formula & space group & method & net magnetic moment μ [μ_B/atom] \\
\hline
orthorhombic Sr$_2$TiSiN$_4$ & Pca2$_1$ & r2SCAN & 0.00 \\
Ir2Pt4InSn & P4/mmm & PBEsol & 0.00 \\